Calculated properties

When Pd8Pt2Ge in C2/m is calculated with DFT-r2SCAN, the interband ε2 (3 eV) is 11 and the interband ε2 (5 eV) is 5.1.

When MnRuIrAl intermetallic in F-43m, No. 216 is calculated with r2SCAN + spin-orbit coupling, the magnetic anisotropy constant is 11.1 MJ/m³ and the magnetic anisotropy energy is 3.7 meV per magnetic atom.

We ran DFT-r2SCAN on the Mössbauer hyperfine parameters of 99Ru in Ti2NiRu intermetallic in P4/mmm, No. 123 and found that its isomer shift against Ru metal (Ru) is 0.08 mm/s, its quadrupole coupling (Ru) is 0.06 mm/s, its field gradient Vzz (Ru) is 0.84 ×10²¹ V/m² and its field gradient's asymmetry (Ru) is 0.00.

When the cesium cobalt palladium selenide Cs2Co2PdSe4 in Fmmm, No. 69 is calculated with DFT-HSE06, the calculated least direct gap is 1.97 eV.